Calculated properties

## double perovskite LiSr2ReO6 in Fm-3m
DFT (r2SCAN) results
total magnetic moment per atom: 0.00 Bohr magnetons per atom

## LiCeON in No. 129, spin-restricted
r2SCAN+rVV10 results
volumetric mass density: 6.05 g/cc
crystal binding energy relative to isolated atoms: 5.32 eV atom⁻¹

## KAgO2 in No. 63
DFT (r2SCAN) results
largest principal effective mass of holes: 11.87 m0
splitting between the top two valence bands at the VBM: 0.06 eV
minimum CB to CB+1 separation ΔE_min around the CBM: 0.00 eV
minimum VB1–VB2 splitting over states near the VBM: 0.01 eV
abs(Ec↑ − Ec↓): 0.00 eV
magnitude of the exchange splitting of the valence band edge: 0.00 eV

## In3AlSe6 in No. 8
r2SCAN+rVV10 results
enthalpy of formation: -0.75 eV atom⁻¹